Simulation summary

Compound, System, Method, Remark, Result
an isolated pair of neutral B and Rb atoms, "lowest electronic state found, relative to the separate atoms", scalar-relativistic PBE0, not checked against measurements, interaction energy at a separation of 1.5 Å 6.077 eV; interaction energy at a separation of 1.6 Å 4.194 eV; interaction energy at a separation of 1.8 Å 1.811 eV; interaction energy at a separation of 2 Å 0.444 eV; interaction energy at a separation of 2.2 Å -0.325 eV; interaction energy at a separation of 2.4 Å -0.700 eV
the sublimation In2(C8H18As)2(Et)4(s) → In2(C8H18As)2(Et)4(g) (C8H18As has SMILES CC(C)(C)[As-]C(C)(C)C), "molecular crystal, space group P2/c, 2 formula units per primitive cell", r2SCAN+rVV10//rev-vdW-DF2, the same calculation in rev-vdW-DF2 missed its lab check on differences between like compounds, "static sublimation energy without vibrational contributions 161.3 kJ/mol; molar enthalpy of sublimation at T = 298 K, taken as the electronic sublimation energy minus 2RT 156.4 kJ/mol"
Mo(110) surface with a 1/2 ML (2×1) oxygen overlayer in threefold sites, "O atom (bonded to C, and to Mo of the surface) of intact adsorbed tricarbonyl(1,3-cyclohexadiene)ruthenium, surface concentration Γ = 0.89 nm⁻²", r2SCAN on r2SCAN+rVV10 geometries, "at best metastable, as a reacted form is lower", "Q_Bader of O (ground state) -1.15 e; QTAIM charge of O in the presence of the core hole, including the hole's charge -0.77 e; ΔN_Bader of the adsorbate (core-hole state minus ground state, overestimates charge transfer) 0.86"
amorphous Ga₂O₃, "Ga atom (neighbours O at 1.81, 1.87, 1.90, 1.97 and 2.21 Å; nearest metal Ga at 2.81 Å; 4.44 Å from the defect) at an O vacancy (charge +1; the missing O was bonded to 3 Ga; nearest metals Ga at 1.7 Å, Ga at 2.3 Å, Ga at 3.1 Å, Ga at 3.3 Å and Ga at 3.6 Å)", HSE06 on r2SCAN geometries, a learned potential made the glass; this form is never the stable one in HSE06, s-orbital spin population in the atom's PAW sphere 0.003 electrons; spin-up minus spin-down p occupancy of the atom's PAW sphere -0.001 electrons; atomic d spin population ρd within the PAW radius 0.002 electrons